[DFT-LDA] orthorhombic TaIr2 in Pnma, #62: mass density = 21.10 g/cc, formation energy with respect to competing phases = 47 meV/atom, N(E_F) = 0.54 per eV per atom
[r²SCAN] orthorhombic NaSiAsTe in Pca21, #29: magnetization M = 0.0 μB per atom
[HSE] orthorhombic Cs2CuP in Cmcm, #63: computed direct band gap = 1.80 eV, computed band gap with SOC = 1.58 eV
[r²SCAN] orthorhombic Y2RuSi in Amm2, #38: mean atomic volume = 22 A^3/atom
[r²SCAN] orthorhombic BeSiB2N4 in Pmn21, #31 (remark: no self-trapped carrier was found): self-trapping energy E_ST of a hole = 0.00 eV
[HSE] tetragonal Pb2TiO4 in P42/mbc, #135: computed direct band gap = 2.80 eV
[r²SCAN] tetragonal lithium tetrabromogallate in I-4, #82: magnetization M = 0.0 μB per atom
[r²SCAN] Mn6Ge in P21/m: magnetization M = 0.0 μB per atom
[r²SCAN] BaLa2Ir2H12Te in C2/m: mass density = 6.65 g/cc, formation energy with respect to competing phases = 5 meV/atom, cohesive energy = 3.80 eV per atom
[r2SCAN+rVV10] monoclinic Bi6RhThO8(NO3)8 in Cm, #8, (111) slab (remark: perhaps lowered by a distortion): surface energy γ = 0.3 J m-2
[HSE06+D3] orthorhombic Rb3Mg2ZnAs3 in Cmme, #67: enthalpy of formation = -0.7 eV per atom
[GGA-PBEsol] triclinic ScTi5N4 in P-1, #2, (22-1) slab: WF = 3.2 eV